Calculated properties

| compound | space group | functional | result |
|---|---|---|---|
| Mg2FeCoGe2 | No. 72 | r2SCAN meta-GGA | electrons per atom (filled shells, Ge 4p) 3.8; band centre from the Fermi level (filled shells, Ge 4p) -3.26 eV |
| ordered Rb0.75K0.25Br | No. 65 | r2SCAN+rVV10 | electrons per atom (filled shells, Rb 4p) 6.0; band centre from the valence band top (filled shells, Rb 4p) -8.68 eV; electrons per atom (filled shells, K 3p) 6.0; band centre from the valence band top (filled shells, K 3p) -11.50 eV; electrons per atom (filled shells, Br 4p) 5.8; band centre from the valence band top (filled shells, Br 4p) -0.41 eV |